First-principles data

Calculations on the etch reaction SnF4(s) + CH3COOH(g) → SnF3(CH3COO)(g) + HF(g) of SnF₄ (bulk) [I4/mmm] with RPBE//r2SCAN+rVV10 (remark: only r2SCAN+rVV10 has a lab check's verdict) yield an overall reaction energy, normalised to the number of atoms removed of 0.16 eV.